When CdScBi (P4/nmm) is calculated with MACE-MPA-0 (machine-learned potential), the G_Hill is 20.43 GPa, the Hill Young's modulus E_H is 52.69 GPa, the C11 is 56.48 GPa, the C12 is 20.52 GPa, the C13 is 34.68 GPa and the C33 is 113.6 GPa.

We ran PET-OMat-S (machine-learned potential) on SrRuFeP2 (I-4m2) and found that its G_Hill is 45.43 GPa, its Hill Young's modulus E_H is 114.7 GPa, its C11 is 189.8 GPa, its C12 is 77.07 GPa, its C13 is 47.85 GPa and its C33 is 80.18 GPa.